a-TiO2 with a surface OH coverage of 4.1 per nm², reaction HfCl4 → HfCl4* (between the inhibitors) at a full inhibitor layer of trimethoxy(propyl)silane (bound by Si(nPr)(OMe)3 + H* → SiC5H13O2* + CH4O; 2.0 per nm²), lateral cell area 1.46 nm², under 10 Pa of gas / transition-state theory on ωB97M-V//r2SCAN+rVV10 (remark: not checked against measurements; from a constrained structure, not a true saddle; one patch of a glass that a learned potential made; the product can fall back, so it assumes a further step that takes 1 s; the top may be a constrained point on the way into the layer; with estimated vibrations) / log10 of the net turnover frequency in s⁻¹ at 150 °C, neglecting competing reactions 1.1 / log10 of the net turnover frequency in s⁻¹ at 250 °C, neglecting competing reactions 3.3 / log10 of the net turnover frequency in s⁻¹ at 350 °C, neglecting competing reactions 2.7
Si(111), with one H on each top Si atom, etch step (*Si)2SiF2 + HF(g) + HF(g) → (*Si)SiF3 + *SiH + HF(g) (HF breaking the Si-Si back bond, with a second HF as the proton's relay; once the site has reacted with 1 HF), 1.15 nm² cell / r2SCAN+rVV10 (remark: not checked against measurements) / total adsorption energy of both molecules before reaction, negative if bound -0.75 eV / E_rxn, isolated reactants to isolated products -1.24 eV / reaction energy from the separated reactants to the adsorbed products, before desorption -1.49 eV / energy change on desorption of the gaseous product 0.25 eV
amorphous InGaZnO4, O atom (bonded to 1 In, 2 Ga and 1 Zn; 3.18 Å from the defect) at an O vacancy holding one H (charge -1; as H on metal; the missing O was bonded to 1 In and 3 Ga; nearest metals Ga at 2.0 Å, Ga at 2.2 Å, Ga at 2.5 Å, In at 2.5 Å and In at 2.9 Å) / DFT-r2SCAN (remark: not checked against measurements; a learned potential made the glass; metals trap two of the electrons, and in HSE06 such forms are almost never as stable as charge +1; without the cell's charged background, about 0.2 eV higher per unit of positive charge; with the core hole its sign may differ) / O 1s BE shift (initial state only) vs. mean O BE of the defect-free film 0.84 eV / initial-state contribution to the O 1s binding energy shift, referenced to the same atom with no defect present 0.36 eV
clean TiN(100) with adsorbed HfI4, undissociated, 0.86 molecules/nm² / r2SCAN+rVV10 / surface deformation energy 0.90 eV / E_def(adsorbate) 2.56 eV / adsorbate-surface interaction energy relative to the deformed fragments -7.36 eV / E_ads,nl (nonlocal dispersion part of the adsorption energy) -1.00 eV / change in zero-point energy upon adsorption 0.02 eV / maximum adsorbate vibrational wavenumber (harmonic approximation) 165 cm⁻¹
wurtzite Al0.67Sc0.33N with La on 8.33% of the cation sites, stress-free, one quasi-random Al28Sc16La4N48 cell / r2SCAN+rVV10 (remark: this method missed its lab check) / k_t^2 16.7 %
freestanding SnO2 thin film with (100) surfaces and 8 cation layers derived from the orthorhombic α-PbO2-type structure (Pbcn), 4.7 x 5.7 x 5.2 Å reference cell for hkl, uncovered surfaces / one-shot HSE06 on r2SCAN+rVV10 orbitals and geometries (remark: not checked against measurements; a one-shot gap may be too wide; the k-mesh can miss a band edge) / electron affinity (EA) based on the bulk conduction band edge, averaged over the top and bottom surfaces 6.58 eV
Be-doped wurtzite ZnO with Be on 25% of cation sites, (0001) film, -3% biaxial strain, one Zn36Be12O48 SQS, single-domain / r2SCAN+rVV10 / clamped-ion elastic constant C33 393 GPa
complexation reaction [GeF3(OH)(H2O)2] + HF ⇌ [GeF4(H2O)2] + H2O in aqueous medium / ωB97M-V/SMD//B3LYP-D4 with 12 explicit outer waters plus a DLPNO-CCSD(T) correction found without them (remark: not checked against measurements, and ωB97M-V/SMD's mean absolute error on binding constants is 1.8 log units) / base-10 logarithm of the equilibrium constant at 25 °C 5.5
2H-AlN, substitutional vanadium on the aluminum site, neutral defect with 2 unpaired electrons, concentration 1 × 10²⁰ cm⁻³, directionally averaged / HSE06 (partly with r2SCAN force constants) + T-matrix and Boltzmann transport (remark: the same calculation in r2SCAN missed its lab check; leaves out scattering by the defect's spin or reorientation) / lattice thermal conductivity reduction at room temperature 43 % / 300 K thermal resistivity rise due to defects 2.2 m K/kW
C_In in free-standing monolayer InSe / rev-vdW-DF2 (remark: not checked against measurements) / formation energy when neutral (from graphite and solid In) 4.86 eV
aqueous cleavage of the In-O bond of In(OH)2(H2O)-OSn(OH)3 (a cluster model of an oxide of In, Ga, Zn or Sn, such as IGZO or ITO) by H2O2 (keeping its O-O bond), 3 additional explicit waters, etchant concentration 1 mol/L, via initial coordination of the entering group to the metal / r2SCAN-D4/SMD//B3LYP-D4 (remark: this method missed its lab check; the change with temperature is unreliable; the metal has fewer neighbors than in many solids, so may react far more easily than its film; the metal may hold too few waters; ωB97M-V's barriers on metals are below measured ones; forms with a further bridge, which can be much lower, were left out) / log10 of the Eyring rate constant per bond (s⁻¹) at 80 °C and 1 M etchant 7.5
gas-phase dissociative electron attachment e⁻ + GaH2(SMe) → GaH2⁻ + SMe / CCSD(T)//ωB97X-D3(BJ) (remark: not checked against measurements) / 0 K thermochemical limit for the reaction 2.39 eV
an isolated pair of neutral V and Os atoms, lowest electronic state found, relative to the separate atoms / scalar-relativistic CCSD(T) (remark: not checked against measurements) / energy relative to the separated atoms at R = 0.9 Å 216.6 eV
gaseous ScS, name: scandium monosulfide / ωB97M-V//ωB97X-D3(BJ) / ΔE for cation relaxation from the neutral equilibrium structure -0.03 eV / energy change of the anion on relaxation from the neutral geometry -0.05 eV
C dangling bond (three Si back bonds) near the interface of SiO2 with the polar faces of 4H-SiC, 0.8 Å into the 4H-SiC from interface 2, the C face, (000-1), of 4H-SiC against SiO2, total charge 0, reaction: C• + HF → C-F + H / RPBE (remark: one path at one site in one model; not checked against measurements) / activation energy of the forward reaction 3.35 eV / activation energy of the reverse reaction 0.63 eV / reaction energy, ΔE 2.72 eV
a free-standing (101) film of 6 cation layers cut from tetragonal (P42/nmc) Hf0.5Zr0.5O2, indexed on a 3.6 × 3.6 × 5.2 Å cell, Hf and Zr in alternate planes, bare, doped with 1 La for Hf and 1 interstitial H per 45 Å² cell, dopants in the second cation layer / LDA on r2SCAN+rVV10 geometries (remark: not checked against measurements; the doped film is only metastable) / solution energy E_sol referenced to h-La2O3, H2O and m-HfO2 -0.500 eV per La / vacuum-level step change ΔΔE_vac (doped minus undoped, dopant side minus opposite side) 0.02 eV